| Crystal | System | Functional | Remark | Infrared band strength per cell, summed over the two in-plane axes [km/mol] |
|---|---|---|---|---|
| alpha-cristobalite SiO2 (101) surface carrying 4.9 × 10¹⁴ single silanols/cm² | band of the C-H stretch of CH2 bonded to C and N (the 3rd highest in wavenumber of 3 such; 2 modes per cell) at the reacting site after the step O-H* + SiMe3(NC4H8) → O-SiMe2(NC4H8)* + CH4, 1.6 nm² cell | GGA-PBEsol | not checked against measurements; the product may have lower forms; rough, from few k-points | 24 |